Calculated properties

With PBE, we obtain for a Sn substitutional on Al (Sn(Al)) (next to 10 Al and 2 Mo) in MoAl5 (C2/c) (1/30 substitution) a substitution energy E_sub of 1.45 eV.
Calculations on a (111) film of Ag2O (about 11 Å thick, with S for the outermost O) with HSE06+D3(BJ) yield a calculated E_g^dir of 1.755 eV.
Calculations on ZrTiSi4 (F222) with r2SCAN yield a density of states within about 0.4 eV of the Fermi energy of 0.322 states/eV per atom.
Calculations on a tetragonal WSi2(001) slab (I4/mmm) (thickness t = 7.8 Å) with PBEsol yield a γ_surf of 2.75 J/m².
Calculations on a PtNi5(100) slab (C2/m) (thickness t = 12.2 Å) with MEAM (force field) yield a γ_surf of 1.50 J/m².
Calculations on a CuPt-ordered Ga2AsSb(11-20) slab (thickness t = 6.4 Å) with PBE yield a mean NN distance of 2.532 Å, a slab thickness d between the centres of the outermost atoms of 4.936 Å and a shortest interatomic distance d_min of 2.459 Å.
Calculations on C substituting for N (site 5 of 8) in InAl7N8 (P3m1) (3.12% C) with PBEsol yield a cell parameter a of 3.159 Å, a length of lattice vector c of 20.48 Å, a mean distance between the dopant and its 3 nearest neighbours of 1.939 Å and a ΔV/V (per-atom volumes) of 0.161 %.
Calculations on a ThSb(001) slab (Fm-3m) (thickness t = 18.9 Å) with PBEsol yield a γ_surf of 0.71 J/m².
With PBE+D4, we obtain for a sheet of In2SeS (P3m1) (4L) (remark: doubtful) an electron affinity of 4.62 eV.
With AM05, we obtain for ilmenite NaSbO3 (R-3) (remark: doubtful: it includes the strain energy of another functional's geometry) a formation enthalpy of -1.57 eV atom⁻¹.
With PW91, we obtain for a Sn substitutional on In (Sn(In)) (site 4 of 5) in In5AlN6 (Cm) (1/15 substitution) (remark: doubtful: it includes the strain energy of another functional's geometry) a substitution energy E_sub of 0.48 eV.
Calculations on a neutral Zr monovacancy (V(Zr)) in HfZrSe4 (I-4m2) (supercell size: 30 atoms, reference: pure elements) with PBEsol yield a defect formation enthalpy ΔH_f of 6.17 eV.